Calculated properties

Task: estimate the GGA-PBEsol result for ordered Hf0.75Ti0.25TaSi (space group No. 38).
Answer: mean atomic volume 17 Å^3/atom

Q: What does HSE give for Si replacing Sb in La3Sb (space group No. 221) (1 out of 8)?
A: The energy of substitution is 1.6 eV.